DFT results

tetragonal Rh-Hg compound RhHg2 [P4/mmm], structure optimized with r2SCAN
functional: LAK
ballistic conductance per area (across the (001) plane): 0.484 ×10¹⁵ S/m²
ballistic conductance per area (across the (100) plane): 0.436 ×10¹⁵ S/m²
ballistic conductance per area (across the (110) plane): 0.550 ×10¹⁵ S/m²
ballistic conductance per area (across the (101) plane): 0.440 ×10¹⁵ S/m²
ballistic conductance per area (across the (111) plane): 0.420 ×10¹⁵ S/m²

S substituting for Al at the coincidence interface of RuAl(110) with Ti-terminated TiN(111), one solute atom per 1.64 nm², matched at 13:21 surface cells, rotated by 11.3°, TiN strained by 1.7% and -1.2%
functional: PBEsol
remark: not checked against measurements; an idealized interface, with no sites tried inside the TiN
segregation energy from a substitutional site in bulk RuAl (negative if bound) (most stable site): -1.14 eV

amorphous organosilicate dielectric (SiCOH) averaging 0.67 methyl groups per silicon atom (simulated as Si27C18O45H54), one NH3 molecule, transition-state geometry, bottleneck of one simulation cell, centered 1.82 Å from the nearest atom of the unperturbed host, shortest guest–host contact 2.22 Å (H···H)
functional: r2SCAN+rVV10
remark: the glass is a bond-switching model
harmonic wavenumber of the guest with the glass held still (7th highest mode): 300 cm-1
harmonic wavenumber of the guest with the glass held still (8th highest mode): 200 cm-1
harmonic wavenumber of the guest with the glass held still (9th highest mode): 180 cm-1
harmonic wavenumber of the guest with the glass held still (10th highest mode): 140 cm-1
harmonic wavenumber of the guest with the glass held still (11th highest mode): 110 cm-1

the gas-phase dissociative electron attachment e⁻ + ZrCl(OMe)3 → ZrCl(OMe)2⁻ + OCH3
functional: B2GP-PLYP-D3(BJ)//ωB97X-D3(BJ)
remark: not checked against measurements
thermochemical threshold energy at 0 K: 4.39 eV

bare amorphous InGaZnO4, surface Zn atom (bonded to 3 O, and to O of the adsorbate; 1.7 Å below the adsorbate-free surface's top heavy atom) beside intact adsorbed RuO4, coverage 0.86 per nm²
functional: r2SCAN ΔSCF on r2SCAN+rVV10 geometries
remark: its lab check passed, but had no case like this; one small patch, and a learned potential made the glass; its calibration, in a metal, may not carry over
core-level Zn 2p3/2 binding energy (from the vacuum level of the adsorbate-free surface, calibrated to one measured line): 1027.74 eV

Si3N4(0001) (β phase, clean surface), band of the C-C stretch of CH3 bonded to C (mixed with the rock of CH3 bonded to C; N-C stretch of CH3 bonded to N; the higher in wavenumber of 2 such; one mode per cell) at the reacting site after the step Hf(NEtMe)4 → Hf(NEtMe)3* + NEtMe*, slab model with a cell area of 1.5 nm²
functional: r2SCAN+rVV10
remark: not checked against measurements; the product may have lower forms
infrared intensity (per cell, field normal to the surface): 0.6 km/mol

sinoite (Si2N2O), interstitial La (La_i) diffusion, path: the lowest for long-range travel along one line, charge +3
functional: PBEsol
remark: not checked against measurements
migration barrier: 1.57 eV
migration volume (positive if pressure raises the barrier): -0.2 Å³
slope of the migration barrier with tensile biaxial strain in the (001) plane: -25 meV/%
slope of the migration barrier with tensile strain under uniaxial stress along [100]: 15 meV/%

Zr-doped wurtzite GaN with Zr on 12.5% of cation sites and charge-compensating vacancies on 4.17% of cation sites, zero pressure, one Ga40Zr6N48 SQS
functional: r2SCAN+rVV10
remark: not checked against measurements
lattice constant a: 3.241 Å
lattice constant c: 5.162 Å

AlN(10-10) + 8.6 F/nm² (adsorbed on the bare surface), removal of one surface atom as AlF3(g), in-plane supercell area: 0.93 nm2
functional: HSE06//r2SCAN+rVV10
remark: not checked against measurements; a rebuilt layer, which a real surface needn't reach; an upper bound
removal energy (at the easiest site found, with any ligands taken from the surface): 6.33 eV

monoclinic Ga2O3, C_O-V_O, charge -2, on the O site with 3 Ga at 1.84 to 1.94 Å and the O site with 4 Ga at 1.87 to 2.07 Å, atom: O with 4 Ga at 1.82 to 2.27 Å, 2.8 Å from the defect
functional: r2SCAN ΔSCF
remark: such values missed their lab check
core-level O 1s binding-energy shift (relative to the same site in the perfect crystal): -1.35 eV
core-level O 1s binding-energy shift (relative to the mean over O's sites in the perfect crystal): -1.25 eV
initial-state part of the O 1s shift (relative to the same site in the perfect crystal): -1.31 eV
final-state (screening) part of the O 1s shift (relative to the same site in the perfect crystal): -0.04 eV

gas-phase ion-pair formation e⁻ + Ir(MeCp)(chd) → Ir(MeCp)⁻ + chd⁺ + e⁻, chd: 1,3-cyclohexadiene
functional: ωB97M-V//ωB97X-D3(BJ)
remark: not checked against measurements
thermochemical threshold energy at 0 K: 11.68 eV

a-Ga-Zn-O (cation ratio Ga:Zn = 1:5), Zn atom (bonded to 3 O and 1 H; to 4 O without the defect; 1.66 Å from the defect) at an O vacancy holding one H (charge +1; as H on metal; the missing O was bonded to 4 Zn; nearest metals Zn at 1.7 Å, Zn at 2.1 Å, Zn at 2.7 Å, Zn at 2.7 Å and Ga at 3.2 Å)
functional: r²SCAN
remark: not checked against measurements; a learned potential made the glass; without the cell's charged background, about 0.2 eV higher per unit of positive charge; with the core hole its sign may differ
initial-state Zn 1s binding-energy shift (relative to its element's mean in the defect-free film): 1.12 eV
initial-state Zn 1s binding-energy shift (relative to the same atom without the defect): 0.53 eV

Mo, migration of the Mg_Mo–V_Mo pair, path: the lowest for long-range travel
functional: r²SCAN
remark: a rival form or path lies close; the same calculation in PBEsol missed its lab check
lowest principal value of the saddle's elastic dipole less the ground state's orientation average (positive if it expands the crystal): -3.6 eV
middle principal value of the saddle's elastic dipole less the ground state's orientation average (positive if it expands the crystal): 1.1 eV
highest principal value of the saddle's elastic dipole less the ground state's orientation average (positive if it expands the crystal): 3.3 eV

isolated Mn atom on unsupported graphene with a divacancy whose rim has 4 C sites occupied by N
functional: rev-vdW-DF2 on r2SCAN+rVV10 geometries
remark: the same calculation in r2SCAN+rVV10 missed its lab check
binding energy (at its deepest site, against the free atom, positive if bound): 6.65 eV
energy relative to an adatom on the pristine sheet (at its deepest site): -6.46 eV

amorphous 2:2:1 indium-gallium-zinc oxide, Ga atom (bonded to 5 O; 2.66 Å from the defect) at interstitial H (charge +1; as a hydroxyl; nearest metals Zn at 2.4 Å, In at 2.4 Å, Zn at 2.6 Å, Ga at 2.7 Å and Zn at 2.9 Å)
functional: LAK on r2SCAN geometries
remark: such values missed their lab check; a learned potential made the glass
quadrupole coupling C_Q of ⁷¹Ga: 17.7 MHz

tetragonal (P42/nmc) ZrO2 with Y on 12.5% of the cation sites and compensating vacancies on 3.12% of the O sites, with the dopants clustered on neighbouring sites, stress-free, Zr28Y4O62 cell
functional: HSE06
mean optical permittivity: 4.59

polar orthorhombic (Pca21) HfO2 with In on 3.12% of the cation sites and Ta on 3.12% of the cation sites, stress-free, one quasi-random Hf30InTaO64 cell, single domain, axis 1 the long one and 3 along the polarization as counted from fluorite
functional: PBEsol
remark: not checked against measurements
piezoelectric constant e33: -1.34 C/m²
piezoelectric constant e31: -1.67 C/m²
piezoelectric constant e32: -1.41 C/m²
piezoelectric constant e15: -0.24 C/m²
piezoelectric constant e24: 0.68 C/m²

near-interface Sn_Zn plus H in an a-Al2O3/a-InGaZn4O7 stack, 0.3 Å from interface 1 on the amorphous InGaZn4O7 side
functional: r²SCAN
remark: one site in one model; not checked against measurements
binding energy (positive if bound) relative to a free H atom (charge +2 before and after): 2.37 eV
binding energy (positive if bound) relative to a free H atom (charge +1 before and after): 3.58 eV
binding energy (positive if bound) relative to a free H atom (Fermi level at the CBM of amorphous InGaZn4O7): 3.05 eV

orthorhombic hafnium zirconium oxide HfZrO4 [Cmmm], Au_Zr defect, chemical potentials referenced to the elemental phases
functional: r2SCAN with HSE06 band edges
remark: not checked against measurements
formation energy with Fermi level in mid gap: 11.58 eV
most stable charge with Fermi level in mid gap: -1 e

Cl-terminated α-cristobalite SiO2(101) (4.9 Cl/nm²), full inhibitor layer of aniline (bound by aniline + Cl* → C6H6N* + HCl), 1.63 nm² supercell, coverage of 4.9 molecules/nm²
functional: r2SCAN+rVV10
remark: this layer may not form
diameter of the widest opening once the most weakly held molecule is removed: 3.0 Å
fraction of the surface covered by the molecules' van der Waals spheres: 0.97
diameter of the widest opening: 0.5 Å
mean height of the molecules' top atoms above the surface: 4.1 Å

freestanding (011)-oriented antipolar Pbca HfO2 thin film with a thickness of 5 cation layers, clean slab, indexed to a 10.0 × 5.2 × 5.0 Å bulk cell
functional: r2SCAN+rVV10
remark: not checked against measurements; it may have no barrier to the lower form; only metastable; the k-mesh can miss a band edge
ionisation energy (mean of both faces): 6.54 eV
electron affinity (mean of both faces): 2.13 eV
computed band gap (counting any surface states): 4.4 eV

Mo(CO)(PF3)⁻ + CO channel of dissociative attachment to Mo(CO)2(PF3) in the gas phase
functional: PBE0-D3(BJ)//ωB97X-D3(BJ)
remark: not checked against measurements
thermochemical threshold energy at 0 K: 1.29 eV

water-solvated [TiCl3(OH)(H2O)2] complex, singlet with an octahedral ligand arrangement
functional: B3LYP-D4/C-PCM with 12 explicit outer waters
mean bond length from Ti to Cl: 2.391 Å
mean bond length from Ti to hydroxide: 1.744 Å
mean bond length from Ti to water: 2.080 Å
number of hydrogen bonds donated to the outer waters: 5
number of hydrogen bonds accepted from the outer waters: 4

the gas-phase dissociation In(NMe2)3⁻ → In(NMe2)2⁻ + NMe2
functional: ωB97M-V//ωB97X-D3(BJ)
remark: not checked against measurements
dissociation energy at 0 K: 1.17 eV

bixbyite In2O3, N_O-H_i, charge +1, spin 1/2, about C1 symmetry, nucleus: N with 4 In at 2.15 to 2.55 Å, part of the defect and with the most spin
functional: DD-PBE0 on HSE06 geometries
remark: this charge is never the stable one
isotropic ¹⁴N hyperfine coupling a: 25.0 MHz
axial ¹⁴N hyperfine coupling b (A∥ = a + 2b): 37.2 MHz
quadrupole coupling eQVzz/h of ¹⁴N: 4.94 MHz
net spin on the atom (in its Voronoi cell): 0.844 electrons

ZrO2:Al (Pca2₁, 6.25% cation-site substitution, 1.56% of O sites vacant for charge balance), on a (001) polar-phase template at +2% epitaxial strain, in its own energetically favored orientation, one Zr30Al2O63 quasirandom configuration
functional: r2SCAN+rVV10
effective coordination number of Al: 5.0
mean bond length of Al: 1.901 Å
effective coordination number of Zr: 6.4
mean bond length of Zr: 2.141 Å
effective coordination number of O: 3.2
mean bond length of O: 2.122 Å

Os2Al3 [I4/mmm], stoichiometric crystal
functional: PBEsol + transition-state theory with r2SCAN vibrations
remark: the same calculation in r2SCAN missed its lab check on diffusion in compounds; a lower path may exist; uses lower magnetic states in which it wasn't relaxed
Arrhenius activation energy at 300 °C of the net-transport (not tracer) diffusivity of whole formula units (along c): 5.82 eV
log10 of the net-transport (not tracer) diffusivity of whole formula units in cm²/s at 100 °C (along c): -78.5
log10 of the net-transport (not tracer) diffusivity of whole formula units in cm²/s at 300 °C (along c): -51.3
log10 of the net-transport (not tracer) diffusivity of whole formula units in cm²/s at 400 °C (along c): -43.7

3R-MoS2 [R3m], Ni on Mo's site
functional: r2SCAN+rVV10 with HSE06 band edges
remark: a charge may not be stable; this method missed its lab check
highest stable charge: 1 e
lowest stable charge: -2 e

Al(N(CH3)2)(dmap) adsorbed on Al-terminated θ-CuAl2(001), dmap: 1-dimethylamino-2-propoxide
functional: r2SCAN+rVV10//rev-vdW-DF2
remark: the same calculation in rev-vdW-DF2 missed its lab check
formation energy (against Al(s), CH4(g), H2O(g), NH3(g) and H2(g)): 3.59 eV

the aqueous oxidation of the Si-Si bond of SiF3-Si(SiH3)3 (a cluster model of silicon) by peracetic acid, 3 further explicit waters, etchant at 1 mol/L, multistep oxidation
functional: PBE0-D3(BJ)/SMD//B3LYP-D4
remark: this method missed its lab check; the change with temperature is unreliable
log10 of the Eyring rate per bond in s⁻¹ (80 °C, 1 mol/L of etchant): 5.7

bare Cu(111), C atom (bonded to 3 H and C) of intact adsorbed EtSH, coverage 1.14 per nm²
functional: r2SCAN ΔSCF on r2SCAN+rVV10 geometries
remark: its lab check passed, but had no case like this; the hole is probably overscreened in this small cell
core-level C 1s binding energy (from the Fermi level, calibrated to one measured line): 285.13 eV

SiClF* → SiCl* + F* step on the Ni-terminated δ-Ni2Si(100) slab (axes b < a < c)
functional: harmonic transition-state theory on optB88-vdW//rev-vdW-DF2
remark: the same calculation in rev-vdW-DF2 missed its lab check on barriers
log10 of the forward rate constant in s⁻¹ (200 °C): 2.5
log10 of the forward rate constant in s⁻¹ (300 °C): 4.3
log10 of the forward rate constant in s⁻¹ (400 °C): 5.6
log10 of the backward rate constant in s⁻¹ (300 °C, per site at unit coverages): 8.3